First-principles data

Task: estimate the HSE result for Al2In3AsSb4 in C2, No. 5.
Answer: unit-cell parameter a 14.01 angstrom, unit-cell parameter b 6.297 angstrom, unit-cell parameter c 9.937 angstrom, crystallographic density Dx 5.125 g/cm³, mean nearest-neighbour (NN) spacing 2.632 angstrom and ∠(a, c) of the conventional cell 134.8 deg

Q: What does LAK give for a sheet of CrS2 in R3m (4 layers)?
A: The harmonic mean of the directional hole effective masses is 1.688 m₀.